(Zn, Ti)-codoped w-AlN with Zn on 8.33% and Ti on 8.33% of cation sites, (0001) layer biaxially strained by -2%, one Al40Zn4Ti4N48 quasirandom cell, no configurational averaging | r2SCAN+rVV10 | mean Born effective charge of Al (perpendicular to c) 2.59 e | mean Born effective charge of Al (along c) 2.73 e | mean Born effective charge of Zn (perpendicular to c) 1.71 e | mean Born effective charge of Zn (along c) 2.03 e | mean Born effective charge of Ti (perpendicular to c) 3.41 e | mean Born effective charge of Ti (along c) 4.00 e
bixbyite In2O3, complex of a native oxygen interstitial and hydrogen at an interstitial site (O_i–H_i), charge 0, spin 1/2, about C1 symmetry, nucleus: In with 6 O at 2.13 to 2.26 Å, 2.5 Å from the atom with the most spin | HSE06 (remark: this charge is never the stable one; the isotropic part lacks core polarization) | principal ¹¹⁵In hyperfine value (smallest in size) -105 MHz | principal ¹¹⁵In hyperfine value (middle in size) -108 MHz | principal ¹¹⁵In hyperfine value (largest in size) -113 MHz